| Crystal | Space group | Functional | Optical reflectivity R at 450 nm [%] | Optical reflectivity R at 550 nm [%] | Optical reflectivity R at 633 nm [%] | Optical reflectivity R at 650 nm [%] |
|---|---|---|---|---|---|---|
| Nb5W4Rh | P4/mmm, No. 123 | r2SCAN meta-GGA | 55 | 58 | 65 | 66 |
| Ta4Ru2N | Fd-3m, No. 227 | r2SCAN meta-GGA | 49 | 53 | 56 | 57 |
| Pd5Se | Cmmm, No. 65 | r2SCAN meta-GGA | 57 | 63 | 67 | 67 |
| La2RuAgGa | P21/m | r2SCAN meta-GGA | 54 | 56 | 57 | 57 |
| SrRu2Sn2B | P4/mmm, No. 123 | r2SCAN meta-GGA | 43 | 40 | 42 | 43 |
| PdBi4 | P4/nbm, No. 125 | r2SCAN+rVV10 | 63 | 67 | 66 | 65 |
| LaYCu2GeSi | P3m1, No. 156 | r2SCAN meta-GGA | 35 | 41 | 53 | 55 |
| Ni5Pt2GaSi2 | P4/mbm, No. 127 | r2SCAN meta-GGA | 54 | 58 | 60 | 60 |
| Pd5Te | C2/m | r2SCAN meta-GGA | 52 | 56 | 62 | 62 |
| La2AgZn | Fm-3m, No. 225 | r2SCAN meta-GGA | 54 | 57 | 56 | 56 |
| BaRhP | P2_13, No. 198 | r2SCAN meta-GGA | 44 | 48 | 47 | 44 |
| YIn2Sn | P4/mmm, No. 123 | r2SCAN meta-GGA | 70 | 70 | 69 | 68 |
| InAl2Ge2 | P-3m1, No. 164 | r2SCAN meta-GGA | 62 | 63 | 60 | 58 |
| SrRhC2 | P41 | r2SCAN meta-GGA | 37 | 35 | 32 | 32 |
| ordered Ta1.5Nb0.5GaB | P3m1, No. 156 | r2SCAN meta-GGA | 44 | 46 | 48 | 48 |
| antiperovskite Sr3PbO | Pm-3m, No. 221 | r2SCAN+rVV10 | 38 | 35 | 35 | 35 |